First-principles data

Compound; Case; Method; Remark; Result
O vacancy with added N near the interface of amorphous Al2O3 on monolayer WSe2; in the amorphous Al2O3, 1.7 Å away from interface 1; HISS; "one site in one model; not checked against measurements"; "passivation reaction energy (negative if exothermic) exchanging atoms with N2 molecules (Fermi level at mid-gap of monolayer WSe2) -0.82 eV; passivation reaction energy (negative if exothermic) from NH3, releasing 3/2 H2 (Fermi level at mid-gap of monolayer WSe2) 0.41 eV"
O vacancy with added N near the interface of monoclinic HfO2(001) on amorphous SiO2; in the amorphous SiO2, 0.6 Å away from interface 1; HSE06; "one site in one model; not checked against measurements"; "passivation reaction energy (negative if exothermic) exchanging atoms with N2 molecules (Fermi level at mid-gap of monoclinic HfO2) 2.22 eV; passivation reaction energy (negative if exothermic) from NH3, releasing 3/2 H2 (Fermi level at mid-gap of monoclinic HfO2) 3.34 eV"